We ran r2SCAN+rVV10 on a ferroelectric Pca2_1 Hf0.5Zr0.5O2(001) film sandwiched between Mo(110) electrodes under short-circuit conditions (8 cation planes thick, ordered alloy, bcc Mo strained to fit the film, abrupt single-domain model, polarization counted from cubic fluorite, with 1/2 O removed and 1/2 N added for each outermost cation at its top interface, polarized toward the top interface, at the interface that the polarization points away from) (remark: not checked against measurements) and found that its interlayer spacing between the last cation layer of the film and the first electrode layer is 2.78 Å, its rumpling of the electrode's first atomic plane is 0.28 Å, its Bader charge per unit area of the electrode half nearer the interface is 3.02 e/nm², its average net charge on the film's outermost oxygen atoms from Bader analysis is -1.24 e and its height of the film's outermost O atom relative to its last cation plane is 1.47 Å.
We ran r2SCAN+rVV10 on a ferroelectric Pca2_1 Hf0.5Zr0.5O2(001) film sandwiched between W(111) electrodes under short-circuit conditions (8 cation planes thick, ordered alloy, bcc W strained to fit the film, abrupt single-domain model, polarization counted from cubic fluorite, at the interface that the polarization points toward) (remark: not checked against measurements; the electrode is strained by up to 6.7%; the film reconstructed here) and found that its interlayer spacing between the last cation layer of the film and the first electrode layer is 2.17 Å, its rumpling of the electrode's first atomic plane is 0.31 Å, its Bader charge per unit area of the electrode half nearer the interface is -0.67 e/nm², its average net charge on the film's outermost oxygen atoms from Bader analysis is -1.28 e and its height of the film's outermost O atom relative to its last cation plane is 0.83 Å.
We ran r2SCAN+rVV10 on a ferroelectric Pca2_1 Hf0.5Zr0.5O2(111) film sandwiched between Ru(0001) electrodes under short-circuit conditions (6 cation planes thick, ordered alloy, hcp Ru strained to fit the film, abrupt single-domain model, polarization counted from cubic fluorite, with 1/2 O added for each outermost cation at its top interface, polarized away from the top interface, at the interface that the polarization points toward) (remark: not checked against measurements) and found that its interlayer spacing between the last cation layer of the film and the first electrode layer is 2.83 Å, its rumpling of the electrode's first atomic plane is 0.16 Å, its Bader charge per unit area of the electrode half nearer the interface is -0.62 e/nm², its average net charge on the film's outermost oxygen atoms from Bader analysis is -1.27 e and its height of the film's outermost O atom relative to its last cation plane is 0.81 Å.
We ran r2SCAN+rVV10 on a T-phase (P4mm) BaTiO3 (001) layer between two grounded Cr (001) contacts (17 cation planes thick, ending in TiO2, bcc Cr strained to fit the film, abrupt single-domain model, at the interface that the polarization points toward) (remark: not checked against measurements) and found that its interlayer spacing between the last cation layer of the film and the first electrode layer is 1.82 Å, its rumpling of the electrode's first atomic plane is 0.00 Å, its Bader charge per unit area of the electrode half nearer the interface is 2.84 e/nm², its average net charge on the film's outermost oxygen atoms from Bader analysis is -1.26 e and its height of the film's outermost O atom relative to its last cation plane is -0.06 Å.